Computed values

Q: What does optB88-vdW//rev-vdW-DF2 give for the reaction Mo((CH3)3CN)2Cl2* + Si(CH3)3* → Mo((CH3)3CN)2Cl* + SiCl(CH3)3* on Mo(110) (remark: the same calculation in rev-vdW-DF2 missed its lab check)?
A: The activation barrier from reactants adsorbed at infinite separation is 1.81 eV.